{"compound": "RbK2NpO5", "space_group": "Immm", "method": "r2SCAN shifted to the HSE06 gap with spin–orbit coupling", "E_onset (direct absorption, α = 1/μm) [eV]": 2.91, "theoretical onset energy in excess of the band gap E_g [eV]": 0.14, "E_onset (direct absorption, α = 10/μm) [eV]": 4.17, "direct optical absorption coefficient α at λ = 589 nm [per μm]": 0.00, "ideal solar cell efficiency η (thickness L = 0.5 μm, direct absorption) [%]": 5.0}
{"compound": "UTeO6", "space_group": "P21/c", "method": "r2SCAN", "electron occupation of the 5p subshell per tellurium atom": 1.1, "occupied Te 5p band center relative to the valence band maximum [eV]": -5.31, "electron occupation of the 2p subshell per oxygen atom": 4.7, "occupied O 2p band center relative to the valence band maximum [eV]": -2.19}